DFT results

tetragonal hafnium zirconium titanium oxide HfZr2TiO8 [I-4, no. 82], V_O^{×} center (4-fold site), 24-site supercell, all Δμ = 0 relative to the elemental phases by SevenNet-l3i5 (machine-learned potential) -> defect formation energy 5.6 eV
monoclinic tantalum niobium vanadium nitride Ta2NbVN4 [Cm, no. 8], neutral vanadium-on-tantalum antisite defect (site 1 of 2), 24-site supercell, all Δμ = 0 relative to the elemental phases by LDA (remark: doubtful: it includes the strain energy of another functional's geometry) -> defect formation energy 0.6 eV
monoclinic gallium aluminum nitride GaAlN2 [Cm, no. 8], Ga_Al^{×} center (site 1 of 3), 24-site supercell, all Δμ = 0 relative to the elemental phases by PET-OMat-S+D3(BJ) (machine-learned potential) -> defect formation energy 1.9 eV
monoclinic magnesium zinc oxide MgZn4O5 [Cm, no. 8], Mg_Zn^{×} center (site 1 of 4), 30-site supercell, all Δμ = 0 relative to the elemental phases by PBE -> defect formation energy -2.5 eV
rhombohedral sodium tantalum nitride NaTaN2 [R-3m, no. 166], V_Ta^{×} center, 28-site supercell, all Δμ = 0 relative to the elemental phases by MS2 (remark: doubtful: it includes the strain energy of another functional's geometry) -> defect formation energy 10.8 eV
tetragonal WSi2 [I4/mmm], neutral Si vacancy, 27-atom cell, W-rich by PBE (remark: doubtful: it includes the strain energy of another functional's geometry) -> defect formation energy 1.9 eV
tetragonal In2SbAs [P-4m2, no. 115], As_In^{×} center (next to 4 As), 32-site supercell, all Δμ = 0 relative to the elemental phases by PET-MAD-S 1.6 (machine-learned potential) -> defect formation energy 1.9 eV
rhombohedral GeSb2Se4 [R3m, no. 160], Se_Ge^{×} center, 28-site supercell, all Δμ = 0 relative to the elemental phases by rev-vdW-DF2 -> defect formation energy 1.2 eV
monoclinic calcium zirconium niobium oxide CaZrNb2O8 [C2, no. 5], V_Nb^{×} center (site 1 of 2), 24-site supercell, all Δμ = 0 relative to the elemental phases by PBE -> defect formation energy 15.6 eV
trigonal Cd3S2Se [P3m1, no. 156], V_Se^{×} center (site 1 of 2), 36-site supercell, all Δμ = 0 relative to the elemental phases by PBEsol (remark: doubtful: it includes the strain energy of another functional's geometry) -> defect formation energy 2.9 eV
Mg2Cd3Te5 [Cm], neutral Mg interstitial, 30-atom cell, from the pure elements by PBE -> defect formation energy 1.3 eV
LaFe4Sb12 [Im-3], neutral Fe vacancy, 34-atom cell, from the pure elements by PET-OMat-S (machine-learned potential) -> defect formation energy 1.4 eV
LiAg2Al [Fm-3m], neutral Ag vacancy, 32-atom cell, from the pure elements by r2SCAN -> defect formation energy 0.9 eV
Bi2Te2Se [R3m], neutral Bi vacancy (next to 6 Te), 35-atom cell, from the pure elements by PBE+D3(BJ) (remark: doubtful) -> defect formation energy 2.5 eV
rhombohedral lithium tantalum niobium oxide Li2TaNbO6 [R3, no. 146], Ta_Li^{×} center (site 1 of 2), 40-site supercell, all Δμ = 0 relative to the elemental phases by SevenNet-0 (machine-learned potential) -> defect formation energy 1.9 eV
trigonal Zn2NCl [P3m1, no. 156], Cl_i^{×} center, biaxial ε∥ = +2%, (0001) plane in the ordered lattice's basis, cell size 36 atoms, μi at pure-element values by SevenNet-0+D3(BJ) (machine-learned potential) -> defect formation energy 0.5 eV